{"formula": "Sb2Ga3P5", "sg": "I-4m2", "xc": "PET-OMat-S (machine-learned potential)", "V/N [Å3/atom]": 24.0}